DFT results

* SiO2 (amorphous, surface OH: 4.1 nm⁻²), band of the antisymmetric N-C stretch of CH2 bonded to C and N (mixed with the rock of CH3 bonded to C; rock of CH2 bonded to C and N; one mode per cell) at the reacting site after the step O-H* + SiMe3(NEt2) → O-SiMe2(NEt2)* + CH4, 1.5 nm² surface cell: rev-vdW-DF2 (remark: not checked against measurements; one small patch, and a learned potential made the glass; the product may have lower forms) surface-normal component of the infrared intensity per cell 42 km/mol